First-principles data

An O dopant on a N site (ON) in triclinic C₁₇H₁₆N₂ [No. 2] (Wyckoff site 2i, x = 0.17, y = 0.87, z = 0.19) was studied in DD-RSH-CAM, where its donor level (0/+) above Ev equals 1.76 eV, its donor level (0/+) below Ec equals 3.58 eV, its acceptor level (-/0) above Ev equals 4.61 eV and its acceptor level (-/0) below Ec equals 0.73 eV.

The (010) surface of HgZnS2 [Pmc21] (ending in HgS over Zn) was studied in r2SCAN meta-GGA, where its outward shift δz of outer S atoms with respect to mid-slab equals 0.17 Å and its outward shift δz of outer Hg atoms with respect to mid-slab equals -0.55 Å.